DFT results

Formula, Symmetry, Functional, Result
Ge4S5O3, "P1, triclinic", SevenNet-0 (machine-learned potential), shear modulus (Hill average) 15.07 GPa; Young's modulus (Hill average) 36.21 GPa; highest zone-centre vibration of the computed cell 750.1 cm⁻¹; energy of mixing from GeO2 and GeS2 in the P41212 structure 57.29 meV/atom; Poisson's ratio (Hill average) 0.202; longitudinal speed of sound in a polycrystal 3.544 km/s
TiSiO4, "Cmmm, orthorhombic", rigid-ion Morse (force field), shear modulus (Hill average) 128.7 GPa; Young's modulus (Hill average) 332.7 GPa; Poisson's ratio (Hill average) 0.293; longitudinal speed of sound in a polycrystal 10.31 km/s; transverse speed of sound in a polycrystal 5.579 km/s; elastic Debye temperature 879.3 K
Nb5WC3, "P3m1, trigonal", DFT (PBEsol), shear modulus (Hill average) 116.6 GPa; Young's modulus (Hill average) 302.6 GPa; elastic constant C11 456.6 GPa; elastic constant C12 150.7 GPa; elastic constant C13 141.2 GPa; elastic constant C33 462.2 GPa
In2H2O2SeS, "Pm, monoclinic", MACE-MPA-0 (machine-learned potential), shear modulus (Hill average) 10.91 GPa; Young's modulus (Hill average) 29.95 GPa; highest zone-centre vibration of the computed cell 3415 cm⁻¹; energy of mixing from InHOSe and InHOS in the P21/m structure 7.322 meV/atom; Poisson's ratio (Hill average) 0.373; longitudinal speed of sound in a polycrystal 3.434 km/s